Crystal & Symmetry & Method & Result \\
\hline
NaLiSr2F6 & Fm-3m & GW (G0W0 from r2SCAN) & calculated bandgap 11.08 eV \\
AgAuBr4 & C2/c & rev-vdW-DF2 & net spin moment 0.00 μ_B/atom \\
TlBiTe2 (thallium bismuth telluride) & P-3m1 & HSE06 & calculated minimum vertical gap between the valence and conduction bands 0.60 eV \\
Ni12Fe11TiO32 & R32 & r2SCAN+U & formation energy from the elements -1.55 eV per atom \\
KNaNi2O4 & Pmm2 & r2SCAN+U & calculated minimum vertical gap between the valence and conduction bands 1.13 eV \\
Ag4GeS4 & I-4 & PBE & net spin moment 0.00 μ_B/atom \\
Pr2Co13B4 & P-6m2 & PBE & density 8.27 g/cm^3; E_compound − E_competing phases 54 meV per atom; DOS at E_F 0.74 per eV per atom \\
ThGeO4 (thorium germanate) & I4_1/a & HSE06 & calculated bandgap 6.02 eV \\